First-principles data

ZrTa$_{5}$C$_{6}$ (P2/m), neutral missing Ta atom (site 3 of 3), 24-atom cell, from the pure elements by PET-OMat-S (machine-learned potential) -> energy of formation 4.5 eV
WMoS3Te (R3m), neutral S-on-Mo antisite, 24-atom cell, from the pure elements by HSE06 (remark: doubtful: it includes the strain energy of another functional's geometry) -> energy of formation 4.9 eV
Mo10Si5P (C2), neutral Mo-on-Si antisite (next to 10 Mo), 32-atom cell, from the pure elements by PET-OMat-S (machine-learned potential) -> energy of formation 2.0 eV
Sc$_{6}$BiO$_{12}$ (R$\bar{3}$), neutral missing O atom (4-fold site), 38-atom cell, from the pure elements by r2SCAN (remark: doubtful: it includes the strain energy of another functional's geometry) -> energy of formation -0.6 eV
Zr$_{2}$TiPtSi$_{4}$ (Pm), neutral missing Zr atom (15-fold site), 32-atom cell, from the pure elements by PBEsol -> energy of formation 3.0 eV
aluminum monoxycarbide (P$\bar{4}$m2), neutral missing C atom, 32-atom cell, from the pure elements by PBEsol -> energy of formation 2.4 eV
TaNbW4Mo2 (P-4m2), neutral B interstitial, 32-atom cell, from the pure elements by TM (remark: doubtful: it includes the strain energy of another functional's geometry) -> energy of formation 1.8 eV
IrBiO$_{4}$ (P$\bar{1}$), neutral missing Ir atom, 36-atom cell, from the pure elements by r2SCAN (remark: doubtful) -> energy of formation 6.0 eV
SrCuGe (P4/nmm), neutral missing Cu atom, 24-atom cell, from the pure elements by PET-OMat-S (machine-learned potential) -> energy of formation 0.8 eV
InSe$_{2}$, neutral Se on the In site in a sheet, 24-atom cell, In-rich by PBEsol -> energy of formation 2.5 eV
CrFe$_{4}$Ir (F$\bar{4}$3m), neutral missing Cr atom, 24-atom cell, from the pure elements by r2SCAN (remark: doubtful: it includes the strain energy of another functional's geometry) -> energy of formation 1.8 eV
Ra$_{2}$LuSbO$_{6}$ (Fm$\bar{3}$m), neutral native Lu interstitial, 30-atom cell, from the pure elements by r2SCAN -> energy of formation 8.1 eV